Relaxed structures from a DFT study of the aqueous cleavage of the Ge-H bond of GeH3-H by HF2⁻ with NH4⁺; 3 further explicit waters, its parts already together

They can include metastable forms and fragments. Learned potentials proposed many of the starting structures.

The reactants' complex (2 F, 1 Ge, 15 H, 1 N and 3 O atoms, singlet), relaxed in B3LYP-D4 in a continuum of water:
22
pbc="F F F"
Ge 1.943 0.67 -2.25
H 1.104 -0.559 -2.638
F -1.551 1.504 1.657
F 0.708 1.596 2.072
N -1.72 0.413 -0.827
O -2.118 -1.132 2.272
O 1.812 -0.741 1.267
O -0.381 -1.866 0.125
H 2.404 1.403 -3.522
H 3.176 0.218 -1.446
H 1.09 1.619 -1.389
H -0.172 -2.695 -0.331
H -0.349 1.567 1.883
H -2.685 0.236 -1.124
H -1.227 -0.493 -0.653
H -1.231 0.942 -1.556
H -1.971 -0.171 2.144
H -1.571 -1.539 1.571
H 2.512 -0.533 0.629
H 1.462 0.133 1.555
H -1.714 0.951 0.072
H 0.477 -1.523 0.488

The products' complex (2 F, 1 Ge, 15 H, 1 N and 3 O atoms, singlet), relaxed in B3LYP-D4 in a continuum of water:
22
pbc="F F F"
Ge -1.158 1.826 0.259
H -0.181 -0.679 -2.511
F 0.413 2.88 0.892
F -2.736 0.782 -0.376
N -0.028 -1.839 1.141
O 2.7 1.61 0.859
O 2.082 -0.754 -0.341
O -2.309 -1.794 -0.487
H -1.997 3.107 0.221
H -0.368 1.384 -0.976
H -1.107 0.98 1.536
H 1.707 -0.549 -1.211
H 0.779 -1.432 0.603
H -0.223 -1.249 1.956
H -0.881 -1.869 0.527
H 0.207 -2.784 1.46
H 3.334 2.151 0.364
H 1.858 2.137 0.869
H 2.325 0.126 0.05
H 0.153 -1.21 -2.942
H -2.063 -2.005 -1.401
H -2.506 -0.82 -0.491
